| compound | symmetry | functional | remark | result |
|---|---|---|---|---|
| Ca$_2$Ge$_7$O$_{16}$ | P$\bar{4}$b2, no. 117 | r²SCAN | - | mean electron effective mass 0.39 m_e |
| C$_3$K$_2$LiN$_3$S$_3$ | Pna2$_1$, no. 33 | r²SCAN | - | hole mass (along c) 1.6 m_e; hole mass (along b) 8.9 m_e; hole mass (along a) 10 m_e |
| GeIn$_2$N$_4$Zn | I$\bar{4}$2m, no. 121 | r²SCAN | - | gap slope with pressure 24.5 meV/GPa; computed gap slope with log volume -3.87 eV; computed least direct gap slope with log volume -3.87 eV; hydrostatic bulk modulus 158 GPa |
| RhTi$_2$Zn | P4/mmm, no. 123 | r²SCAN | - | interband ε2 (3 eV) 13; interband ε2 (5 eV) 9.4 |
| Ca$_4$NPt$_2$ | I4/mmm, no. 139 | r²SCAN | - | unscreened plasma energy of free electrons 2.86 eV; least unscreened plasma energy over polarisations 1.94 eV; lowest plasmon 0.89 eV; width of clear window above plasmon 0.00 eV; sunlight absorbed by an opaque piece 62 %; daylight through a 10 nm film 38 % |
| BiSn$_2$Te$_3$Y$_6$ | C2/m, no. 12 | r2SCAN+rVV10 | - | states at the Fermi level per eV per atom of its element (Y 4d) 0.31; states at the Fermi level per eV per atom of its element (Sn 5s) 0.001; states at the Fermi level per eV per atom of its element (Sn 5p) 0.090; states at the Fermi level per eV per atom of its element (Bi 6s) 0.001; states at the Fermi level per eV per atom of its element (Bi 6p) 0.061; states at the Fermi level per eV per atom of its element (Te 5s) 0.002 |
| Ag$_2$Mg$_6$Pt | P$\bar{3}$m1, no. 164 | r²SCAN | - | width of hyperbolic range 0.00 eV; mean interband ε2 from 800 to 2500 nm 31 |
| Co$_2$FePdSe$_6$ | R3, no. 146 | r²SCAN | - | net magnetic moment 0.3 μB/atom |
| VNi9Al2 | P4/mmm | r²SCAN | metallic, and in good metals electrons carry most of the heat | bulk over shear modulus 2.00; longitudinal sound speed 6.68 km/s; transverse sound speed 3.66 km/s; mean sound speed 4.08 km/s; Debye temperature 548 K; minimum lattice thermal conductivity 1.6 W/(m K) |
| BrIMg | P2$_1$/m, no. 11 | r2SCAN + spin-orbit coupling | - | r2SCAN gap with the coupling 4.11 eV |
| GaOSc$_3$ | C2/m, no. 12 | r²SCAN | - | quadrupole coupling size (O) 2.02 MHz; highest NQR line (O) 0.598 MHz |
| CrSe$_4$Zr$_2$ | C2/m, no. 12 | r²SCAN | - | elastic constant (C46) 3.0 GPa |
| AgK$_5$Sb$_2$ | R$\bar{3}$m, no. 166 | r2SCAN+rVV10 | - | hole mass (in the ab plane) 3.4 m_e; hole mass (along c) 1.9 m_e |
| MnMoO$_6$Sr$_2$ | P1, no. 1 | r2SCAN+U | - | mean electron effective mass 2.10 m_e |
| Ag$_7$F$_{12}$In | R$\bar{3}$, no. 148 | r²SCAN | - | log moment slope with log volume -0.04; hydrostatic bulk modulus 40.3 GPa |
| HfO$_{12}$Rb$_2$W$_3$ | R$\bar{3}$m, no. 166 | HSE06 | - | computed least direct gap 4.01 eV; computed band gap with spin-orbit coupling 3.76 eV; computed least direct gap with spin-orbit coupling 3.98 eV |
| HgO$_8$SrTc$_2$ | P$\bar{3}$m1, no. 164 | r2SCAN+rVV10 | - | formation energy -1.7 eV/atom |
| Sr2FeMoO6 | P21/c | r2SCAN+U | - | mean Bader basin volume (Sr) 15.7 Å³; mean Bader basin volume (Fe) 7.5 Å³; mean Bader basin volume (Mo) 9.0 Å³; mean Bader basin volume (O) 12.6 Å³ |
| kapellasite (Cl$_2$Cu$_3$H$_6$O$_6$Zn) | - | r2SCAN+rVV10 shifted to the HSE06 gap | - | onset of direct absorption at 1 per μm 4.13 eV; computed onset above band gap 0.33 eV; onset of direct absorption at 10 per μm 5.20 eV; direct absorption at 589 nm 0.00 per μm; efficiency of an ideal solar cell 0.5 μm thick by direct absorption 0.0 % |
| YCu2Au4 | I4/mmm | r²SCAN | - | nearest neighbours (Cu–Cu) 2.59 Å; nearest neighbours (Au–Au) 2.76 Å; nearest neighbours (Y–Au) 2.92 Å |
| BaBe$_2$F$_8$Hg | C2/m, no. 12 | r²SCAN | - | electrons per atom (filled shells, Ba 5p) 5.9; band centre from the valence band top (filled shells, Ba 5p) -9.18 eV; electrons per atom (filled shells, Hg 5d) 9.9; band centre from the valence band top (filled shells, Hg 5d) -3.22 eV; electrons per atom (filled shells, F 2p) 5.7; band centre from the valence band top (filled shells, F 2p) -2.20 eV |
| Pu2O2BrCl | P4mm | r2SCAN+rVV10 | - | nearest neighbours (Pu–O) 2.32 Å; nearest neighbours (Pu–Cl) 3.10 Å; nearest neighbours (Pu–Br) 3.20 Å |
| Au$_2$SnTe | P2$_1$/m, no. 11 | r2SCAN+rVV10 | - | interband ε2 (0.5 eV) 66; interband ε2 (0.75 eV) 36; interband ε2 (1 eV) 30; interband ε2 (1.25 eV) 28; interband ε2 (1.5 eV) 24; interband ε2 (2 eV) 24 |
| BCaRu | P4/nmm, no. 129 | r2SCAN+rVV10 | - | shear modulus 29.2 GPa; Young's modulus 71.8 GPa; Poisson ratio 0.23; density 4.00 g/cm³; hydrostatic bulk modulus 35.7 GPa; universal anisotropy index 5.0 |
| Al$_4$YZn | Cmcm, no. 63 | r²SCAN | - | unscreened plasma energy of free electrons 4.55 eV; least unscreened plasma energy over polarisations 4.07 eV; lowest plasmon 14.48 eV; plasmonic quality −ε1/ε2 at 633 nm 0.26; sunlight absorbed by an opaque piece 30 %; daylight through a 10 nm film 13 % |
| Cl$_6$PdPu | C2/m, no. 12 | r2SCAN+rVV10 | - | band centre from the valence band top (filled shells, Cl 3p) -2.73 eV |
| Mn$_2$NZn | C2/m, no. 12 | r²SCAN | - | nearest neighbours (Mn–N) 1.98 Å; nearest neighbours (Mn–Zn) 2.69 Å |
| Cl$_6$CoIrRb | C2, no. 5 | r2SCAN+U+rVV10 | - | mean Bader basin volume (Rb) 28.4 Å³; mean Bader basin volume (Co) 10.6 Å³; mean Bader basin volume (Ir) 14.8 Å³; mean Bader basin volume (Cl) 28.2 Å³ |
| ordered Ta$_{0.5}$Nb$_{2.5}$C$_2$ | C2/m, no. 12 | r²SCAN | - | elastic constant (C44) 156 GPa; elastic constant (C55) 112 GPa; elastic constant (C66) 131 GPa; elastic constant (C15) -1.1 GPa; elastic constant (C25) -5.2 GPa; elastic constant (C35) 9.6 GPa |
| BF$_6$InV | P1, no. 1 | r2SCAN+U+rVV10 | - | electron mass (at 10° from the normal to the ac plane) 0.65 m_e; electron mass (at 21° from the normal to the bc plane) 1.1 m_e; electron mass (at 16° from c) 1.9 m_e |
| Sc4MgIr2Cu | R-3m | r²SCAN | - | mean Bader basin volume (Sc) 11.0 Å³; mean Bader basin volume (Mg) 6.8 Å³; mean Bader basin volume (Ir) 35.5 Å³; mean Bader basin volume (Cu) 18.8 Å³ |
| C$_{14}$H$_{14}$BrNO$_4$ | P2$_1$, no. 4 | r2SCAN+rVV10 shifted to the HSE06 gap | - | refractive index at 589 nm (at 5° from c) 1.70; refractive index at 589 nm (along b) 1.73; refractive index at 589 nm (nearly perpendicular to the bc plane) 1.75 |